Computed values

atomic sulfur occupying a subsurface interstice of aluminum/iridium-terminated IrAl(110), 2.0 S atoms/nm², most stable site 2.15 to 4.3 Å deep
functional: RPBE on rescaled rev-vdW-DF2 geometries
remark: the same calculation in rev-vdW-DF2 missed its lab check on pure metals; a whole plane shifted sideways, so it may depend on the slab's size
absorption energy (S taken from gaseous H2S minus H2, negative if exothermic): 5.63 eV
energy relative to S on the surface: 6.76 eV

atomic fluorine occupying a subsurface interstice of nickel/silicon-terminated NiSi(111), axes b < a < c, 1.3 F atoms/nm², most stable site up to 2.15 Å deep
functional: RPBE on rescaled rev-vdW-DF2 geometries
remark: the same calculation in rev-vdW-DF2 missed its lab check on pure metals; a host atom moved far off its site; metastable, as a structure with a displaced host atom lies lower
absorption energy (F taken from gaseous HF minus ½ H2, negative if exothermic): 2.08 eV
energy relative to F on the surface: 3.68 eV